First-principles data

| Compound | Space group | System | Method | Remark | Result |
|---|---|---|---|---|---|
| Mo2W3Ta | P4/mmm | - | r²SCAN | - | cell length a 3.178 Å; c-axis length 9.562 Å |
| Fe13Ge3 | Pm-3m | Cr_Fe (site 2 of 4), 1 in 26 | r²SCAN | doubtful | cell length a 5.764 Å; mean dopant-site bond length (CN = 8) 2.475 Å; volume change per atom -0.128 % |
| BiAu3Ca2 | P6/mmm | Mg_Ca (next to 8 Au, 4 Bi and 2 Ca), 12.5% Mg | r²SCAN | doubtful: differences from other cells or methods may come from unequal k-meshes, smearings or other settings | cell length a 9.617 Å; c-axis length 3.595 Å |
| MgPd3Au12 | P4/mmm | - | r²SCAN | - | cell length a 4.074 Å; c-axis length 16.31 Å |